First-principles data

According to r2SCAN meta-GGA, NaMgN (Pbcm) has a crystal density of 2.50 g cm⁻³, a ΔE vs. competing phases of 75 meV/atom and a cohesive energy E$_{c}$ of 2.99 eV/atom. As measured, Bi (R-3m) has a cohesive energy of 49.7 kcal/mol (heat of atomization). As measured, Bi (native bismuth, R-3m) has a density of 9.8 g/cm³. According to r²SCAN+rVV10, bismuth-IV (Cmce) has a crystal density of 10.95 g cm⁻³, a ΔE vs. competing phases of 123 meV/atom, a cohesive energy E$_{c}$ of 2.42 eV/atom and a total density of states (TDOS) at E$_{F}$ of 0.45 per eV per atom. At the r2SCAN meta-GGA level, hexagonal sodium strontium arsenide NaSrAs (P$\bar{6}$2m) shows a crystal density of 3.80 g cm⁻³ and a cohesive energy E$_{c}$ of 2.98 eV/atom. At the r²SCAN+rVV10 level, triclinic NbTe$_{2}$Cl$_{5}$ (P$\bar{1}$) shows a crystal density of 3.87 g cm⁻³, a ΔE vs. competing phases of 55 meV/atom and a cohesive energy E$_{c}$ of 3.42 eV/atom. According to r²SCAN+rVV10, rhombohedral lithium beryllium nitride LiBeN (R3m) has a crystal density of 2.06 g cm⁻³ and a cohesive energy E$_{c}$ of 4.42 eV/atom. At the r2SCAN meta-GGA level, monoclinic BaTiGeO$_{5}$ (C2/c) shows a crystal density of 5.15 g cm⁻³ and a cohesive energy E$_{c}$ of 5.90 eV/atom. At the DFT (PBEsol) level, tetragonal intermetallic TiTaRe (I4mm) shows a crystal density of 14.51 g cm⁻³ and a total density of states (TDOS) at E$_{F}$ of 0.83 per eV per atom. According to DFT (PBE), trigonal intermetallic TiTa$_{2}$V$_{6}$ (P$\bar{3}$m1) has a crystal density of 8.78 g cm⁻³, a ΔE vs. competing phases of 33 meV/atom, a cohesive energy E$_{c}$ of 6.02 eV/atom and a total density of states (TDOS) at E$_{F}$ of 2.02 per eV per atom. According to r2SCAN meta-GGA, orthorhombic intermetallic ZrCoAl$_{2}$ (Cmcm) has a crystal density of 5.44 g cm⁻³, a ΔE vs. competing phases of 23 meV/atom, a cohesive energy E$_{c}$ of 4.94 eV/atom and a total density of states (TDOS) at E$_{F}$ of 0.51 per eV per atom. According to r²SCAN+rVV10, rhombohedral bismuth zirconium sulfide Bi$_{2}$Zr$_{5}$S$_{13}$ (R$\bar{3}$m) has a crystal density of 4.52 g cm⁻³, a ΔE vs. competing phases of 37 meV/atom and a cohesive energy E$_{c}$ of 5.17 eV/atom. According to r2SCAN meta-GGA, trigonal La$_{3}$Pt$_{3}$As$_{2}$P (P$\bar{3}$m1) has a crystal density of 9.87 g cm⁻³, a ΔE vs. competing phases of 10 meV/atom, a cohesive energy E$_{c}$ of 5.71 eV/atom and a total density of states (TDOS) at E$_{F}$ of 0.24 per eV per atom. At the r2SCAN meta-GGA level, orthorhombic IrHS$_{2}$ (Pnnm) shows a crystal density of 7.93 g cm⁻³, a ΔE vs. competing phases of 23 meV/atom and a cohesive energy E$_{c}$ of 4.21 eV/atom.